Simulation summary

formula & case & method & shortest Rh–Si bond length between adsorbate and surface [Å] & shortest C–Si bond length between adsorbate and surface [Å] & longest intra-adsorbate Rh-C bond length [Å] & C–C bond length in the adsorbate [Å] & intramolecular C–O bond length of the adsorbed species [Å] \\
\hline
Rh(CH$_2$CHCH$_2$)(CO) on Si-terminated MnP-type RhSi(011) (cell axes b < a < c) pre-covered with 15.2 Si/nm² & surface cell area 1.58 nm² & rev-vdW-DF2 & 2.36 & 1.92 & 2.29 & 1.54 & 1.16 \\